Calculated properties

compound, system, theory, remark, result
anatase TiO2 with 1 Pb for Ti and 2 Ta for Ti in 16 formula units, "lowest arrangement found, stress-free, space group P1, the ideal anatase cell's axes a ≤ b", LDA, "the same calculation in r2SCAN+rVV10 missed its lab check; the cell is polar, so this may be a frozen ferroelectric's response", frequency of the soft mode polarized along a 239 1/cm; frequency of the soft mode polarized along b 239 1/cm; soft-mode frequency along the c axis 264 1/cm
"perovskite BaZrO3:Ta,N (1 Ta_Zr + 1 N_O per 8 f.u.)", "lowest-energy config. found, stress = 0, SG P4, pseudocubic a ≤ b ≤ c", PBEsol, the same calculation in r2SCAN+rVV10 missed its lab check, frequency of the soft mode polarized along a 103 1/cm; frequency of the soft mode polarized along b 103 1/cm; soft-mode frequency along the c axis 116 1/cm; soft-mode fraction of the ionic dielectric constant along a 0.28; relative weight of the soft mode in the phonon part of the permittivity (E ∥ b) 0.28; soft-mode share of the c-axis lattice permittivity 0.37
16-formula-unit rock-salt MgO supercell with 1 Ge_Mg and 1 V_Mg, "most stable configuration found, fully relaxed, I4/mmm symmetry, pseudocubic a ≤ b ≤ c", r2SCAN+rVV10, this method missed its lab check, frequency of the soft mode polarized along a 354 1/cm; frequency of the soft mode polarized along b 354 1/cm; soft-mode frequency along the c axis 422 1/cm; soft-mode fraction of the ionic dielectric constant along a 0.27; relative weight of the soft mode in the phonon part of the permittivity (E ∥ b) 0.27; soft-mode share of the c-axis lattice permittivity 0.53
"Sr-site co-substituted SrTiO3 perovskite (1 Bi + 1 Na, 8-f.u. cell)", "lowest-energy arrangement found, fully relaxed cell, space group Pmm2, pseudocubic a ≤ b ≤ c", LDA, "the same calculation in r2SCAN+rVV10 missed its lab check; functionals give different space groups; the cell is polar, so this may be a frozen ferroelectric's response; omits the quantum motion that keeps real SrTiO3 non-polar", frequency of the soft mode polarized along a 39 1/cm; frequency of the soft mode polarized along b 51 1/cm; soft-mode frequency along the c axis 61 1/cm; soft-mode fraction of the ionic dielectric constant along a 0.62; relative weight of the soft mode in the phonon part of the permittivity (E ∥ b) 0.46; soft-mode share of the c-axis lattice permittivity 0.22
perovskite GdScO3, "(111) film at 0% biaxial strain, space group Pnma, pseudocubic axes a ≤ b ≤ c", LDA, the same calculation in r2SCAN+rVV10 missed its lab check; functionals give different space groups; r2SCAN+rVV10 missed a lab check of how strain shifts anatase's soft mode, frequency of the soft mode polarized along a 117 1/cm; frequency of the soft mode polarized along b 161 1/cm; soft-mode frequency along the c axis 161 1/cm; soft-mode fraction of the ionic dielectric constant along a 0.67; relative weight of the soft mode in the phonon part of the permittivity (E ∥ b) 0.28; soft-mode share of the c-axis lattice permittivity 0.28
"perovskite BaTiO3:Ca,Zr (2 Ca_Ba + 2 Zr_Ti per 8 f.u.)", "Cm structure, one quasi-random supercell, no external stress, pseudo-cubic axes a, b, c from shortest to longest", r2SCAN+rVV10, "this method missed its lab check; the cell is polar, so this may be a frozen ferroelectric's response; its symmetry isn't settled", frequency of the soft mode polarized along a 110 1/cm; frequency of the soft mode polarized along b 110 1/cm; soft-mode frequency along the c axis 110 1/cm; soft-mode fraction of the ionic dielectric constant along a 0.10; relative weight of the soft mode in the phonon part of the permittivity (E ∥ b) 0.10; soft-mode share of the c-axis lattice permittivity 0.10
Ga-doped BaTiO3 perovskite with 1 Ga on Ti sites and 1 interstitial hydrogen per 8 f.u., "lowest-energy config. found, stress = 0, SG P1, pseudocubic a ≤ b ≤ c", LDA, "the same calculation in r2SCAN+rVV10 missed its lab check; the cell is polar, so this may be a frozen ferroelectric's response", frequency of the soft mode polarized along a 86 1/cm; frequency of the soft mode polarized along b 162 1/cm; soft-mode frequency along the c axis 150 1/cm; soft-mode fraction of the ionic dielectric constant along a 0.70; relative weight of the soft mode in the phonon part of the permittivity (E ∥ b) 0.17; soft-mode share of the c-axis lattice permittivity 0.12
Ruddlesden-Popper Ca4Hf3O10, "(001) film at +2% biaxial strain, space group P21/c, the ideal Ruddlesden-Popper cell's axes a ≤ b", LDA, the same calculation in r2SCAN+rVV10 missed its lab check; the Ruddlesden-Popper cell can't hold tilts that may lower it; r2SCAN+rVV10 missed a lab check of how strain shifts anatase's soft mode, frequency of the soft mode polarized along a 157 1/cm; frequency of the soft mode polarized along b 157 1/cm; soft-mode frequency along the c axis 122 1/cm; soft-mode fraction of the ionic dielectric constant along a 0.15; relative weight of the soft mode in the phonon part of the permittivity (E ∥ b) 0.15; soft-mode share of the c-axis lattice permittivity 0.14
rutile-phase TiO2 with 1 substitutional Ce on the Ti sublattice per 16-formula-unit supercell, "stress-free, space group Fmm2, the ideal rutile cell's axes a ≤ b", LDA, "the same calculation in r2SCAN+rVV10 missed its lab check; the rutile cell can't hold a distortion that may lower it; functionals disagree on how polar it is; the cell is polar, so this may be a frozen ferroelectric's response; its symmetry isn't settled; undoped rutile TiO2 comes out much too soft", frequency of the soft mode polarized along a -14 1/cm; frequency of the soft mode polarized along b -14 1/cm; soft-mode frequency along the c axis 22 1/cm; soft-mode fraction of the ionic dielectric constant along a 0.86; relative weight of the soft mode in the phonon part of the permittivity (E ∥ b) 0.86; soft-mode share of the c-axis lattice permittivity 0.90
perovskite superlattice with BaTiO3 and CaTiO3 layered parallel to the (001) plane, "1 and 1 cation planes in turn, stress-free, space group Pmm2, pseudocubic axes a ≤ b", PBEsol, "the same calculation in r2SCAN+rVV10 missed its lab check; the cell is polar, so this may be a frozen ferroelectric's response; its symmetry isn't settled", frequency of the soft mode polarized along a 150 1/cm; frequency of the soft mode polarized along b 172 1/cm; soft-mode frequency along the c axis 133 1/cm; soft-mode fraction of the ionic dielectric constant along a 0.71; relative weight of the soft mode in the phonon part of the permittivity (E ∥ b) 0.51; soft-mode share of the c-axis lattice permittivity 0.56
"perovskite BaTiO3:Ta,N (1 Ta_Ti + 1 N_O per 8 f.u.)", "zero-stress geometry with Cm symmetry, lowest-energy atomic arrangement found, axes chosen so that apc ≤ bpc ≤ cpc", LDA, "the same calculation in r2SCAN+rVV10 missed its lab check; the cell is polar, so this may be a frozen ferroelectric's response", frequency of the soft mode polarized along a 149 1/cm; frequency of the soft mode polarized along b 149 1/cm; soft-mode frequency along the c axis 171 1/cm; soft-mode fraction of the ionic dielectric constant along a 0.32; relative weight of the soft mode in the phonon part of the permittivity (E ∥ b) 0.32; soft-mode share of the c-axis lattice permittivity 0.18
perovskite BaTiO3 with 1 Ce for Ti in 8 formula units, "stress-free, space group R3m, pseudocubic axes a ≤ b ≤ c", LDA, "the same calculation in r2SCAN+rVV10 missed its lab check; the cell is polar, so this may be a frozen ferroelectric's response", frequency of the soft mode polarized along a 156 1/cm; frequency of the soft mode polarized along b 156 1/cm; soft-mode frequency along the c axis 156 1/cm; soft-mode fraction of the ionic dielectric constant along a 0.27; relative weight of the soft mode in the phonon part of the permittivity (E ∥ b) 0.27; soft-mode share of the c-axis lattice permittivity 0.27
"Zr-site co-substituted BaZrO3 perovskite (1 In + 1 Ta, 8-f.u. cell)", "most stable configuration found, fully relaxed, P-1 symmetry, pseudocubic a ≤ b ≤ c", PBEsol, the same calculation in r2SCAN+rVV10 missed its lab check; its symmetry isn't settled, frequency of the soft mode polarized along a 96 1/cm; frequency of the soft mode polarized along b 96 1/cm; soft-mode frequency along the c axis 101 1/cm; soft-mode fraction of the ionic dielectric constant along a 0.23; relative weight of the soft mode in the phonon part of the permittivity (E ∥ b) 0.17; soft-mode share of the c-axis lattice permittivity 0.30
rutile TiO2 with 1 La for Ti and 1 Sb for Ti in 16 formula units, "lowest arrangement found, stress-free, space group P1, the ideal rutile cell's axes a ≤ b", LDA, "the same calculation in r2SCAN+rVV10 missed its lab check; the rutile cell is partly reconstructed; the rutile cell can't hold a distortion that may lower it; the cell is polar, so this may be a frozen ferroelectric's response; undoped rutile TiO2 comes out much too soft", frequency of the soft mode polarized along a 58 1/cm; frequency of the soft mode polarized along b 58 1/cm; soft-mode frequency along the c axis 36 1/cm; soft-mode fraction of the ionic dielectric constant along a 0.16; relative weight of the soft mode in the phonon part of the permittivity (E ∥ b) 0.14; soft-mode share of the c-axis lattice permittivity 0.70
"Ti-site co-substituted BaTiO3 perovskite (1 In + 1 Ta, 8-f.u. cell)", "zero-stress geometry with Cm symmetry, lowest-energy atomic arrangement found, axes chosen so that apc ≤ bpc ≤ cpc", PBEsol, "the same calculation in r2SCAN+rVV10 missed its lab check; the cell is polar, so this may be a frozen ferroelectric's response", frequency of the soft mode polarized along a 105 1/cm; frequency of the soft mode polarized along b 105 1/cm; soft-mode frequency along the c axis 158 1/cm; soft-mode fraction of the ionic dielectric constant along a 0.10; relative weight of the soft mode in the phonon part of the permittivity (E ∥ b) 0.10; soft-mode share of the c-axis lattice permittivity 0.28
Ruddlesden-Popper-type Ba4Hf3O10, "epitaxial (001) film at +2% misfit strain, I4/mmm symmetry, axes referred to the undistorted Ruddlesden-Popper cell, a ≤ b", r2SCAN+rVV10, this method missed its lab check; functionals give different space groups; r2SCAN+rVV10 missed a lab check of how strain shifts anatase's soft mode, frequency of the soft mode polarized along a 98 1/cm; frequency of the soft mode polarized along b 98 1/cm; soft-mode frequency along the c axis 118 1/cm; soft-mode fraction of the ionic dielectric constant along a 0.53; relative weight of the soft mode in the phonon part of the permittivity (E ∥ b) 0.53; soft-mode share of the c-axis lattice permittivity 0.14
"perovskite BaZrO3:La,N (1 La_Ba + 1 N_O per 8 f.u.)", "lowest-energy config. found, stress = 0, SG P1, pseudocubic a ≤ b ≤ c", PBEsol, "the same calculation in r2SCAN+rVV10 missed its lab check; functionals disagree on whether it's polar; the cell is polar, so this may be a frozen ferroelectric's response", frequency of the soft mode polarized along a 38 1/cm; frequency of the soft mode polarized along b 38 1/cm; soft-mode frequency along the c axis 198 1/cm; soft-mode fraction of the ionic dielectric constant along a 0.16; relative weight of the soft mode in the phonon part of the permittivity (E ∥ b) 0.23; soft-mode share of the c-axis lattice permittivity 0.19
perovskite-type CaHfO3, "(001) epitaxial film at a biaxial misfit strain of 0%, P21/m phase, pseudocubic axes chosen so that a ≤ b", LDA, the same calculation in r2SCAN+rVV10 missed its lab check; functionals give different space groups; r2SCAN+rVV10 missed a lab check of how strain shifts anatase's soft mode, frequency of the soft mode polarized along a 87 1/cm; frequency of the soft mode polarized along b 185 1/cm; soft-mode fraction of the ionic dielectric constant along a 0.29; relative weight of the soft mode in the phonon part of the permittivity (E ∥ b) 0.26
Ruddlesden-Popper Sr4Zr3O10, "(001) film at 0% biaxial strain, space group P21/c, the ideal Ruddlesden-Popper cell's axes a ≤ b", r2SCAN+rVV10, this method missed its lab check; the Ruddlesden-Popper cell can't hold tilts that may lower it; r2SCAN+rVV10 missed a lab check of how strain shifts anatase's soft mode, frequency of the soft mode polarized along a 120 1/cm; frequency of the soft mode polarized along b 120 1/cm; soft-mode frequency along the c axis 153 1/cm; soft-mode fraction of the ionic dielectric constant along a 0.19; relative weight of the soft mode in the phonon part of the permittivity (E ∥ b) 0.19; soft-mode share of the c-axis lattice permittivity 0.20
perovskite (BaZrO3)_8 containing 1 substitutional Mg at Ba positions, "stress-free, space group Amm2, pseudocubic axes a ≤ b ≤ c", PBEsol, "the same calculation in r2SCAN+rVV10 missed its lab check; the cell is polar, so this may be a frozen ferroelectric's response", frequency of the soft mode polarized along a 105 1/cm; frequency of the soft mode polarized along b 217 1/cm; soft-mode frequency along the c axis 217 1/cm; soft-mode fraction of the ionic dielectric constant along a 0.12; relative weight of the soft mode in the phonon part of the permittivity (E ∥ b) 0.17; soft-mode share of the c-axis lattice permittivity 0.17
a (001) superlattice of perovskite BaTiO3 and BaZrO3, "1 and 1 cation planes in turn, stress-free, space group Pmc21, pseudocubic axes a ≤ b", LDA, "the same calculation in r2SCAN+rVV10 missed its lab check; the cell is polar, so this may be a frozen ferroelectric's response", frequency of the soft mode polarized along a 131 1/cm; frequency of the soft mode polarized along b 131 1/cm; soft-mode frequency along the c axis 143 1/cm; soft-mode fraction of the ionic dielectric constant along a 0.13; relative weight of the soft mode in the phonon part of the permittivity (E ∥ b) 0.13; soft-mode share of the c-axis lattice permittivity 0.38
"Bi/Ta co-substituted rutile TiO2 (1 Bi and 1 Ta per 16 f.u., each replacing one Ti)", "energetically most favorable arrangement found, stress-free (P1), referred to the ideal rutile cell with a ≤ b", PBEsol, "the same calculation in r2SCAN+rVV10 missed its lab check; the rutile cell can't hold a distortion that may lower it; functionals disagree on how polar it is; the cell is polar, so this may be a frozen ferroelectric's response; undoped rutile TiO2 comes out much too soft", frequency of the soft mode polarized along a 36 1/cm; frequency of the soft mode polarized along b 36 1/cm; soft-mode frequency along the c axis 46 1/cm; soft-mode fraction of the ionic dielectric constant along a 0.13; relative weight of the soft mode in the phonon part of the permittivity (E ∥ b) 0.10; soft-mode share of the c-axis lattice permittivity 0.68
rutile TiO2 with 1 V for Ti and 1 N for O in 16 formula units, "lowest arrangement found, stress-free, space group Cm, the ideal rutile cell's axes a ≤ b", r2SCAN+rVV10, "this method missed its lab check; the cell is polar, so this may be a frozen ferroelectric's response; undoped rutile TiO2 comes out much too soft", frequency of the soft mode polarized along a 61 1/cm; frequency of the soft mode polarized along b 61 1/cm; soft-mode frequency along the c axis 78 1/cm; soft-mode fraction of the ionic dielectric constant along a 0.26; relative weight of the soft mode in the phonon part of the permittivity (E ∥ b) 0.26; soft-mode share of the c-axis lattice permittivity 0.20
perovskite SrZrO3 with 1 In for Zr and 1 F for O in 8 formula units, "lowest arrangement found, stress-free, space group P1, pseudocubic axes a ≤ b ≤ c", LDA, the same calculation in r2SCAN+rVV10 missed its lab check, frequency of the soft mode polarized along a 213 1/cm; frequency of the soft mode polarized along b 218 1/cm; soft-mode frequency along the c axis 117 1/cm; soft-mode fraction of the ionic dielectric constant along a 0.20; relative weight of the soft mode in the phonon part of the permittivity (E ∥ b) 0.11; soft-mode share of the c-axis lattice permittivity 0.16